Formula  Symmetry  Case  Theory  Result  experiment
Y2Ir2O7  Fd-3m  -  r²SCAN  TDDFT absorption depth at 30.4 nm 10.7 nm; TDDFT absorption depth at 58.4 nm 8.4 nm; reflectance at a wavelength of 30.4 nm from time-dependent density functional theory 3.07 %; reflectance at a wavelength of 58.4 nm from time-dependent density functional theory 6.9 %  -
tetragonal Al2SbP  I-42d  -  HSE  volume per atom 24.5 Å³/atom  -
orthorhombic RbSr2BiO5  Immm  -  r²SCAN with the gap of HSE06, with independent particles  k_film(248 nm) 0.36; film refractive index at 248 nm 1.85  -
β-CdC2O4  -  -  DD-RSH-CAM with spin-orbit coupling  calculated smallest vertical gap relative to the band gap E_g, both from DD-RSH-CAM 0.07 eV  -
tetragonal ScPtCu2  I4/mmm  -  r²SCAN  modulus of rigidity 52 GPa; E-modulus 139 GPa  -
Na8BeAl4Si7O24Cl2  P-4  (101) surface  r²SCAN  surface energy per unit area 1.06 J m⁻²  -
orthorhombic MnVO4  Imma  -  r²SCAN  formation energy per atom -2.34 eV per atom  -
tetragonal Cs2Ag2HfS4  P4_2/mcm  -  TASK  calculated smallest vertical gap minus fundamental gap at the TASK level 0.31 eV  -
trigonal ZnHfN2  P3m1  -  r²SCAN  formation energy per atom -1.17 eV per atom  -
Heusler Ni2TaAl  -  (331) surface plane, non-spin-polarized  r²SCAN  surface energy per unit area 2.34 J m⁻²  -
tetragonal Cu2Al  I4/mmm  -  r²SCAN  volume per atom 12.3 Å³/atom  -
orthorhombic Li4Sn3  Immm  (015) surface plane  r²SCAN  workfunction 3.71 eV  -
monoclinic Y2FeC2  C2/m  non-spin-polarized  r²SCAN  density ρ 5.51 g/cc; cohesive energy 5.89 eV per atom; N(E_F) 0.94 per eV per atom  -
orthorhombic AuTa3O8  Ibam  -  HSE  calculated minimum direct energy gap 3.00 eV  -
orthorhombic TiNb4In  Cmmm  (131) surface plane  r²SCAN  surface energy per unit area 2.04 J m⁻²  -
monoclinic Tl2PbZrSe4  C2/c  -  a thermal average over PBEsol's bands (fitted to HSE06's)  hole conductivity effective mass (HSE06 bands) 0.306 mₑ  -
tetragonal CaCu2O4  I4_1/a  -  HSE  lattice thermal conductivity along the most conductive direction at 300 K from the Boltzmann transport equation with HSE06 18.65 W/m-K; HSE06 gain in phonon thermal conductivity at 300 K on removing isotope scattering 1.17 %  -
hexagonal NbS  P-6m2  wavelength: 633, thickness: 10  GGA-PBEsol  smallest eigenvalue of the plasma frequency tensor 5.63 eV; ratio of the two largest principal plasma energies (smaller/larger) 0.77; width of the transparency window above the lowest plasmon 0.00 eV; 633 nm reflectivity 32 %; LSPR quality factor −ε′/ε″ (λ = 633 nm) 0.00; CIE L* 70  -
cubic Ag2TiIn  Fm-3m  -  r²SCAN  calculated bandgap 0.00 eV  -
zinc-blende CdTe  F-43m  -  B3LYP  calculated bandgap 1.48 eV  band gap 1.5 eV (sphalerite, at Γ)
Mg3Rh4Al  Im-3m  -  r²SCAN  net spin moment 0.00 μB/atom  -
tetragonal MgHg2ZnSe4  I-4  -  r²SCAN+rVV10  lattice thermal conductivity along the a axis at 300 K from the Boltzmann transport equation with r2SCAN 0.58 W/m-K; r2SCAN lattice thermal conductivity κ_L in the b direction at 300 K from the phonon Boltzmann equation 0.58 W/m-K; lattice thermal conductivity along [001] at 300 K obtained by solving the BTE with r2SCAN force constants 0.66 W/m-K; κ-weighted median phonon MFP (r2SCAN, BTE, 300 K) 7.9 nm; isotopically pure average lattice thermal conductivity at 300 K (r2SCAN, BTE) 0.61 W/m-K; four-phonon scattering rate of heat-carrying phonons normalized to their total rate at 300 K (Boltzmann equation, r2SCAN functional) 42.2 %  -
TbDy2Pd  Pnma  (031) surface  r²SCAN  surface energy per unit area 1.10 J m⁻²  -
LuAl3C3  Pbca  -  r²SCAN+rVV10  volume per atom 12.0 Å³/atom  -